With ωB97M(2)//PBE0-D3(BJ), we obtain for the gas-phase reaction SiHCl3 → SiCl2 + HCl (remark: not checked against measurements) an enthalpy of activation at 298 K (one step) of 296.3 kJ/mol. Calculations on an ordered monolayer of the thiol C8H18S (R-SH → RS* + H*, R = octyl, H* on a surface anion) on bare α-Al2O3(0001) with rev-vdW-DF2 (remark: this kind of calculation missed its lab check) yield a packing density with the lowest energy per molecule among 2.56, 3.41 and 5.11 of 2.56 molecules/nm². With PBEsol, we obtain for a 2-atom Rh cluster on Ru(0001), with a full layer of H in fcc hollows (putative global minimum, including any reaction with the surface) (remark: the same calculation in r2SCAN+rVV10 missed its lab check; it reacts with the surface, and a lower structure may well be missing) an E_b = [n E_adatom/slab − E_cluster/slab − (n − 1) E_slab]/n of 0.48 eV, a ΔE per atom relative to bulk metal of 1.32 eV and an E_b = (E_slab + n E_atom − E_cluster/slab)/n of 5.36 eV. Calculations on the gas-phase dissociative electron attachment e⁻ + AgCl(C2H4) → Ag(C2H4) + Cl⁻ with B2GP-PLYP-D3(BJ)//ωB97X-D3(BJ) (remark: not checked against measurements) yield a 0 K thermochemical limit for the reaction of 0.65 eV. Calculations on the gas-phase reaction GaMe3(AsH3) → GaMe3 + AsH3 with PBE0-D3(BJ) (remark: this method missed its lab check) yield a bond dissociation enthalpy at 298 K of 25.0 kJ/mol and a reaction entropy change at 298 K, 1 bar of 135 J/(mol K). With r²SCAN, we obtain for a Ga atom (neighbours O at 1.85, 1.85 and 1.87 Å; H at 1.59 Å; nearest metal Ga at 3.03 Å; 1.59 Å from the defect) at an O vacancy holding two H (charge 0; as two H on metals; the missing O was bonded to 1 In and 2 Ga; nearest metals Ga at 2.0 Å, Ga at 2.0 Å, In at 2.4 Å, Zn at 2.9 Å and Zn at 3.0 Å) in amorphous InGaZnO4 (remark: not checked against measurements; a learned potential made the glass; with the core hole its sign may differ) an initial-state Ga 1s core-level binding energy shift relative to the Ga average in the defect-free film of 0.32 eV and a change in the atom's initial-state Ga 1s binding energy on introducing the defect of 0.09 eV. With r²SCAN, we obtain for wurtzite GaN with Er on 41.7% of the cation sites (stress-free, one quasi-random Ga28Er20N48 cell, single domain) (remark: not checked against measurements) a stiffness matrix element C11 of 224 GPa, a stiffness matrix element C12 of 121 GPa, a stiffness matrix element C13 of 117 GPa, a stiffness matrix element C33 of 192 GPa and a stiffness matrix element C44 of 61 GPa. With r²SCAN, we obtain for a Zn atom (bonded to 4 O; 3.96 Å from the defect) at an O vacancy (charge 0; the missing O was bonded to 1 In, 1 Ga and 1 Zn; nearest metals Ga at 1.5 Å, Zn at 1.7 Å, In at 2.4 Å, Zn at 3.2 Å and In at 3.7 Å) in amorphous In-Ga-Zn oxide (In:Ga:Zn = 5:1:6) (remark: such values missed their lab check; a learned potential made the glass) a ⁶⁷Zn quadrupolar coupling constant C_Q of -19.1 MHz and an asymmetry parameter of the nuclear quadrupole interaction of 0.57. With LAK on r2SCAN geometries, we obtain for an O atom (bonded to 2 In and 1 Ga; 2.76 Å from the defect) at interstitial H (charge +1; as a hydroxyl; nearest metals Zn at 2.2 Å, Ga at 2.5 Å, In at 2.7 Å, In at 2.7 Å and In at 2.7 Å) in amorphous In-Ga-Zn oxide (In:Ga:Zn = 5:1:3) (remark: such values missed their lab check; a learned potential made the glass; the structure isn't a minimum in HSE06) a ¹⁷O NMR quadrupolar coupling parameter C_Q of 5.05 MHz. Calculations on CH4 adsorbed on the Al/Ir-terminated IrAl(110) surface with rev-vdW-DF2 yield a ΔE_ZPE upon adsorption of 0.02 eV, a net charge of the adsorbed species by Bader analysis of -0.02 e, a ΔΦ upon adsorption (1 adsorbate per 1.02 nm²) of -0.06 eV and a largest harmonic frequency of the adsorbed species of 3055 cm^-1. With optB88-vdW//rev-vdW-DF2, we obtain for the reaction CH3C(CH2)(CH3)NH2* → CH3C(CH2)CH3* + NH2* on Cu(111) (remark: not checked against measurements) a reaction energy at infinite separation of the adsorbed species of 0.06 eV. Calculations on benzotriazole adsorbed on bare C54-TiSi2(001) (non-dissociative adsorption, θ = 0.64 nm⁻²) with r2SCAN+rVV10 (remark: the thin slab distorts; the surface is metastable, as it has a lower form) yield a shortest bond length between an N atom of the adsorbate and an Ti atom of the surface of 2.16 angstrom, a shortest bond length between an N atom of the adsorbate and an Si atom of the surface of 1.86 angstrom, a largest adsorption-induced change in N-N bond length of 0.152 angstrom, a largest change in carbon-nitrogen bond length on adsorption of 0.075 angstrom and a largest adsorption-induced change in C-C bond length of -0.019 angstrom. Calculations on the etch step (*O)3SiF + HCl(g) → (*O)2SiClF + *OH (HCl breaking the Si-O back bond) on amorphous SiO2 terminated with free OH groups at 1.4 per nm² (cleavage of the 1.65 Å bond of the Si initially coordinated by F at 1.58 Å and O at 1.63, 1.63 and 1.65 Å, cell area 1.45 nm²) with r2SCAN+rVV10 (remark: one patch of a glass that a learned potential made; one site of one small amorphous model; other bonds change too; the surface is metastable, as it has a lower form; so low a frequency is only rough) yield a lower bound on the wavenumber of the unstable (imaginary) mode at the TS of 168 cm^-1. With HSE06, we obtain for a C vacancy near the interface of SiO2 on 4H-SiC(11-20) (3.8 Å into the 4H-SiC from interface 1, at a site bonded to 4 Si) (remark: one site in one model) a net magnetic moment (spin only) in charge state -1 of 1 Bohr magnetons, a closest Si–Si distance across the vacancy at charge -1 of 2.53 angstrom and a maximum on-site spin moment from Hirshfeld partitioning, on Si, charge state -1 of 0.20 Bohr magnetons. Calculations on polar orthorhombic (space group No. 29) Hf0.5Zr0.5O2 co-substituted with Al (6.25% of cation sites) and Ce (3.12% of cation sites) plus compensating O-site vacancies (1.56% of O sites) (mechanically free, single SQS configuration Zr15Hf14Al2CeO63, uniform polarization flip, spacer layers turn polar and polar layers turn into spacers) with PBEsol (remark: the same calculation in r2SCAN+rVV10 missed its lab check; real films switch at far lower fields) yield an intrinsic E_c from the steepest slope of the path (forward) of 9.7 MV/cm and an intrinsic coercive field for backward switching, from the steepest slope of the energy path of 8.9 MV/cm. Calculations on MoF6 adsorbed on a full inhibitor layer of butanethiol (bound by BuSH → C4H9* + S* + ½ H2; 2.7 per nm²) on bare tungsten(110) (in-plane cell area 1.48 nm², pressure of the gas 10 Pa) with transition-state theory on optB88-vdW//r2SCAN+rVV10 (remark: not checked against measurements; the inhibitors move aside, over an unknown barrier; with estimated vibrations) yield a base-10 logarithm of the equilibrium fractional coverage of the intact adsorbate at 400 °C, without reactions of 0.0. Calculations on D022 Al3V [I4/mmm] (D022 structure) with r²SCAN (remark: not checked against measurements) yield a contribution of closed electron sheets to the total Fermi surface area of 41 % and a S_h,closed/S_FS (area ratio, closed hole pockets to total Fermi surface) of 59 %. With BEEF-vdW on rev-vdW-DF2 geometries, we obtain for an ordered monolayer of the carboxylic acid C3H6O2 (R-COOH → RCOO* + H*, R = ethyl, H* on a surface anion) on bare monoclinic WO3(001) (3.69 molecules per nm², 2 per cell) (remark: this kind of calculation missed its lab check; such changes were mostly too negative; protons moved, so the layer isn't quite the equation's product) a WF shift vs. uncoated substrate (flat-band vacuum-level step) of -2.02 eV. Calculations on w-ZnO:Ca with Ca at 8.33% of cation sites ((0001)-oriented film at +3% biaxial strain, single Zn44Ca4O48 special quasirandom structure, monodomain) with r2SCAN+rVV10 (remark: not checked against measurements) yield a stiffness matrix element C11 of 191 GPa, a stiffness matrix element C12 of 117 GPa, a stiffness matrix element C13 of 102 GPa, a stiffness matrix element C33 of 139 GPa and a stiffness matrix element C44 of 44 GPa. Calculations on RhSi [Pnma, No. 62] with optB88-vdW yield a change in equilibrium volume relative to rev-vdW-DF2 of 1.7 %. Calculations on the gas-phase reaction BFCl2 → BCl2 + F with PBE0-D3(BJ) (remark: not checked against measurements) yield a bond dissociation enthalpy at 298 K of 670.8 kJ/mol and a reaction entropy change at 298 K, 1 bar of 142 J/(mol K). Calculations on the reaction Al(C2H5)3* → Al(C2H5)2* + C2H5* on Al-terminated θ-CuAl2(001) precovered with 2.2 dmap per nm² (1.83 nm² cell, dmap: 1-dimethylamino-2-propoxide) with harmonic transition-state theory on rev-vdW-DF2 (remark: this method missed its lab check on clean surfaces' barriers; the layer rearranges into a higher form than its reference, and a lower one may exist; may be too fast, as any rise to the separated fragments isn't counted) yield a log10 of the reactive sticking coefficient at 300 °C, neglecting site blocking by the layer of -7.5. With LC-ωPBE-D3(BJ)/SMD//B3LYP-D4, we obtain for acid-mediated (H3O⁺) hydrolytic scission of the Si–O bond in aqueous Si(OH)3-OGa(OH)2(H2O) (a molecular model of gallium silicate) (microsolvated by 3 extra waters, 1 mol/L etchant, associative route) (remark: this method missed its lab check; the change with temperature is unreliable; the metal has fewer neighbors than in many solids, so may react far more easily than its film; the metal may hold too few waters; forms with a further bridge, which can be much lower, were left out) a log10 of the Eyring rate constant per bond (s⁻¹) at 80 °C and 1 M etchant of 3.1 and a log10 of the Eyring rate constant per bond (s⁻¹) at 160 °C and 1 M etchant of 2.7. Calculations on gas-phase CO⁺ formation via e⁻ + IrI(CO) → IrI + CO⁺ + 2e⁻ with r2SCAN-D4//ωB97X-D3(BJ) (remark: not checked against measurements; a ground state's spin is unsure) yield a 0 K thermochemical limit for the reaction of 16.66 eV.